First-principles data

r2SCAN gives CaB₂F₈ (C2/m) (remark: doubtful) a hole mass (harmonic mean over directions) of 7.090 m_e.

PBEsol predicts that RhPdCaGeP (C2) has a volume of 16.9 Å³ per atom.